First-principles data

crystal, space group, system, theory, remark, result
amorphous In-Ga-Zn oxide (In:Ga:Zn = 2:3:1), -, "In atom (bonded to 6 O; 3.33 Å from the defect) at interstitial H (charge -1; as H on metal; nearest metals Ga at 1.6 Å, In at 1.9 Å, Ga at 2.9 Å, In at 3.3 Å and Ga at 3.4 Å)", r²SCAN, "such values missed their lab check, which had only other elements; a learned potential made the glass; usually not the lowest form at this charge; includes a lasting rearrangement of the glass", quadrupole coupling C_Q of ¹¹⁵In 87 MHz; field-gradient asymmetry η 0.86
interstitial H in amorphous InGaZnO4 (cooled at 3 K/ps), -, "Fermi level at the conduction band minimum, against ½H2", DD-PBE0, "a learned potential made the glass; the activation energy is too high, to judge by measurements", standard deviation over samples of the lowest formation energy plus long-range migration barrier (charge +1) 0.10 eV
clean Si-Co-Si trilayer-terminated CoSi2(111), -, "Si atom (in Br2Si; bonded to 2 Br, and to Co and Si of the surface) of reacted SiBr4 (split into Br2Si (on Co and Si) and 2 × Br (on Co and Si)), coverage 0.91 per nm²", PBEsol ΔSCF on r2SCAN+rVV10 geometries, not checked against measurements; other products may be lower, "core-level Si 2p3/2 binding-energy shift (relative to Si bonded to 4 Br in gaseous SiBr4, after adding the adsorbate-free surface's work function) -3.64 eV"
bixbyite In2O3, Ia-3, "P on In's site, C2-symmetric In site, charge +2", PBEsol (partly with r2SCAN force constants) + T-matrix, not checked against measurements; the defect's scattering is probably a little low; a charged defect's resonance can depend on the cell's size, "lowest resonant phonon-scattering frequency (sharp or broad, from the scattering phase shifts) 2.1 THz"
gaseous Mo(PhEt)2, -, name: bis(ethylbenzene)molybdenum, G0W0@ωB97X-D3(BJ)//ωB97X-D3(BJ), not checked against measurements, "binding energy of occupied level 1 (counted from the highest, with levels of like energy grouped) 5.1 eV; binding energy of occupied level 2 (counted from the highest, with levels of like energy grouped) 6.1 eV; binding energy of occupied level 3 (counted from the highest, with levels of like energy grouped) 9.2 eV; binding energy of occupied level 4 (counted from the highest, with levels of like energy grouped) 9.5 eV; binding energy of occupied level 5 (counted from the highest, with levels of like energy grouped) 9.7 eV; binding energy of occupied level 6 (counted from the highest, with levels of like energy grouped) 10.0 eV"
reaction Al(CH3)2Cl* → Al(CH3)2* + Cl* on Al-terminated θ-CuAl2(001) precovered with 8.2 Cl per nm², -, 1.46 nm² cell, harmonic transition-state theory on RPBE//rev-vdW-DF2, "the surface itself rearranges; the layer rearranges into a higher form than its reference, and a lower one may exist; only an estimate, as no saddle converged; may be too fast, as any rise to the separated fragments isn't counted; the reactant is unbound in this method, so this means little", log10 of the forward rate constant in s⁻¹ (200 °C) -17.7; log10 of the forward rate constant in s⁻¹ (300 °C) -12.9; log10 of the forward rate constant in s⁻¹ (400 °C) -9.4
"Ge vacancy near the interface in a HfO2/SiO2/Si0.75Ge0.25(001) stack, Si0.75Ge0.25 strained to Si", -, "7.3 Å into the Si0.75Ge0.25 from interface 4, the lower (001) face of Si0.75Ge0.25 against SiO2, at a site bonded to 1 Ge + 3 Si", HSE06, one site in one model; the defect moves or rebonds away from this site; not converged with the cell's size; this method missed its lab check, transition level above valence band of Si0.75Ge0.25 (0/-1) 0.28 eV; transition level below conduction band of Si0.75Ge0.25 (0/-1) 0.63 eV; transition level above valence band of amorphous HfO2 (0/-1) 3.76 eV; transition level below conduction band of amorphous HfO2 (0/-1) 1.80 eV; transition level above valence band of amorphous SiO2 (0/-1) 4.32 eV; transition level below conduction band of amorphous SiO2 (0/-1) 3.15 eV
isolated In adatom at the B-type step (triangular microfacet) on Ir(111), -, -, transition-state theory on r2SCAN+rVV10, "this method missed its lab check on barriers; the program warned about an electronic state; only a scale, as the barrier is under 3 kT", rate per path of hopping on the terrace (100 °C) 9.5e+10 s⁻¹; rate per path of hopping on the terrace (250 °C) 2e+11 s⁻¹; rate per path of hopping on the terrace (400 °C) 3e+11 s⁻¹
amorphous ternary oxide containing gallium and zinc in a mole ratio of 2 to 1, -, "O atom (bonded to 2 Ga and 1 Zn at 1.85 to 2.03 Å), defect-free, quenched sample 5", LAK on r2SCAN geometries, such values missed their lab check; a learned potential made the glass, quadrupole coupling C_Q of ¹⁷O 4.68 MHz
ordered Hf0.5Zr0.5O2, Pc, "chromium incorporated on the hafnium sublattice, net spin 2 μB at charge 0 and 3 μB at charge -1", DD-r2SCAN, -, transition level above valence band (0/-1) 1.80 eV; transition level below conduction band (0/-1) 4.53 eV
aqueous reaction of H3PO4 with TaO(OH)2-NHTaO(OH)2 (a model cluster for the oxidised surface of tantalum nitride) that breaks the Ta–N bond, -, "3 further explicit waters, etchant at 1 mol/L, a path on which the metal first binds the new group", r2SCAN-D4/SMD//B3LYP-D4, "this method missed its lab check; the change with temperature is unreliable; another path, with a much lower barrier, may be taken instead; rough, as its top isn't a saddle; the metal has fewer neighbors than in many solids, so may react far more easily than its film; the metal may hold too few waters; ωB97M-V's barriers on metals are below measured ones; forms with a further bridge, which can be much lower, were left out", "log10 of the Eyring rate per bond in s⁻¹ (80 °C, 1 mol/L of etchant) 7.1; log10 of the Eyring rate per bond in s⁻¹ (160 °C, 1 mol/L of etchant) 8.4"
amorphous In-Ga oxide (In:Ga = 1:1), -, "In atom (bonded to 5 O; 2.78 Å from the defect) at interstitial H (charge +1; as a hydroxyl; nearest metals Ga at 2.4 Å, Ga at 2.7 Å, In at 2.8 Å, In at 2.8 Å and In at 2.8 Å)", r²SCAN, "such values missed their lab check, which had only other elements; a learned potential made the glass", quadrupole coupling C_Q of ¹¹⁵In 173 MHz; field-gradient asymmetry η 0.46